| crystal | symmetry | functional | enthalpy of formation [eV per atom] |
|---|---|---|---|
| TiTeSe4O12 | P-1 | MACE-MPA-0 (machine-learned potential) | -1.33 |